[r2SCAN] SrLaAu2 (space group #123): volume = 27 Å³ per atom
[r²SCAN+rVV10] Y4Bi3Se (space group #65): volume = 29 Å³ per atom